Ta7Mo (space group Cmmm)
functional: PET-OMat-S (machine-learned potential)
remark: without LO-TO splitting
highest phonon wavenumber at q = 0 (without LO–TO splitting): 186 cm^-1